Formula	System	Theory	Remark	Binding energy (positive if bound) relative to interstitial H 7.2 Å into the 4H-SiC, Fermi level at the VBM of 4H-SiC [eV]	Eb (positive = bound) vs. H_i at 7.2 Å depth in 4H-SiC, EF = (EV + EC)/2 of 4H-SiC [eV]	Binding energy (positive if bound) relative to interstitial H 7.2 Å into the 4H-SiC, Fermi level at the CBM of 4H-SiC [eV]
extra H atom at the dangling bond of a C atom bound to three Si atoms near the interface in model 4 of SiO2 on the (0001) and (000-1) faces of 4H-SiC	in the 4H-SiC, 0.9 Å away from interface 2 with SiO2, C face (000-1)	HSE06 hybrid DFT	one site in one model; a lower structure may be missing; this method missed its lab check	2.84	4.38	1.66